First-principles data

Crystal, Symmetry, Method, Ge–neighbour distance averaged over the 3 closest atoms [Å]
YGe₂, C2/m, DFT-r2SCAN, 2.537